Computed values

cubic AgCuCoSn (space group F-43m) (at 10 GPa) was studied in WC, where its density of states within about 0.2 eV of the Fermi level equals 0.681 states/eV per atom and its mean Fermi velocity equals 4.875 10⁵ m/s.
monoclinic ZrNb5 (space group P2/m) (under uniaxial strain of +0.75% in the [010] direction) was studied in DFT-PBE, where its density of states within about 0.2 eV of the Fermi level equals 1.508 states/eV per atom, its energy relative to the unstrained cell equals 0.149 meV/atom and its uniaxial stress, positive in tension equals 0.364 GPa.
Within DFT-HSE06, a 2D form of Bi3In2GaSe6Te3 (remark: doubtful) is found to have an ionization energy of 5.36 eV.
monoclinic ZrMo2IrSi4 (space group Pm) was studied in PET-OMat-S (machine-learned potential), where its shear modulus (Hill average) equals 72.92 GPa, its Young's modulus (Hill average) equals 193.2 GPa, its Poisson's ratio (Hill average) equals 0.325, its longitudinal speed of sound in a polycrystal equals 5.876 km/s, its transverse speed of sound in a polycrystal equals 2.994 km/s and its elastic Debye temperature equals 405.0 K.